Task: estimate the DFT (PBEsol) result for Os<sub>4</sub>Cu<sub>3</sub>CaO<sub>12</sub> in Im-3.
Answer: calculated VBM–CBM gap 0.00 eV

Q: What does DFT (PBE) give for ZnHg<sub>2</sub>Mg<sub>3</sub>Te<sub>6</sub> in P3m1?
A: The volume per atom is 34.3 Å3/atom.

Q: What does GFN1-xTB (tight binding) give for AlGa<sub>3</sub>In<sub>2</sub>P<sub>6</sub> in Cm?
A: The min. optical phonon freq. at Γ (imag. as negative) is 47.64 cm-1.

Q: What does DFT (PBE) give for PbAgCa<sub>2</sub> in Amm2?
A: The volume per atom is 29.4 Å3/atom.

Q: What does DFT (PBE) give for ordered Ge<sub>0.5</sub>Si<sub>0.5</sub>O<sub>2</sub> in Cmmm?
A: The volume per atom is 9.0 Å3/atom.

Task: estimate the WC result for ordered Hf<sub>0.25</sub>Ti<sub>0.75</sub>Si in Pm (-1.5% uniaxial strain along [100]).
Answer: electronic DOS in a window of about ±0.2 eV centered on the Fermi energy 0.277 states/eV per atom

Q: What does EAM (force field) give for Fe2Co3Pt in Cmmm (-1% uniaxial strain along [001])?
A: The volume per atom is 11.4 Å3/atom.

Q: What does DFT (PBEsol) give for rocksalt SnAs?
A: The bulk modulus B is 74 GPa.

Q: What does optB86b-vdW give for In<sub>4</sub>Sb<sub>3</sub>I<sub>3</sub> in P2/m?
A: The total density of states (TDOS) at E<sub>F</sub> is 0.339 states/eV per atom.

Task: estimate the RPBE result for Cu<sub>2</sub>CaBaSi<sub>2</sub> in Pmm2.
Answer: volume per atom 23.9 Å3/atom

Task: estimate the DFT (PBEsol) result for SnHf<sub>2</sub>GeO<sub>8</sub> in Cm.
Answer: m<sub>e</sub>* 0.46 m₀

Task: estimate the DFT (PBEsol) result for CoPt2NiSi4 in Pm (remark: doubtful: it includes the strain energy of another functional's geometry).
Answer: ΔH<sub>f</sub> -0.67 eV/atom

Task: estimate the DFT (PBEsol) result for zincblende Si<sub>0.5</sub>Sn<sub>0.5</sub>.
Answer: ΔH<sub>f</sub> 0.13 eV/atom

Task: estimate the SevenNet-l3i5 (machine-learned potential) result for CuLi<sub>4</sub>F<sub>5</sub> in I4/mmm.
Answer: min. optical phonon freq. at Γ (imag. as negative) -118.8 cm-1

Q: What does DFT (PBEsol) give for Al<sub>5</sub>Rh<sub>2</sub>Ru<sub>3</sub> in P4/mmm (-1% biaxial strain in the (100) plane)?
A: The energy relative to the unstrained structure is 3.104 meV atom⁻¹ and the half-trace of the in-plane stress tensor (compression negative) is -3.824 GPa.

Q: What does PET-OMat-S (machine-learned potential) give for Ag<sub>4</sub>ScMg<sub>3</sub> in Im-3m?
A: The ΔH<sub>f</sub> is -0.21 eV/atom.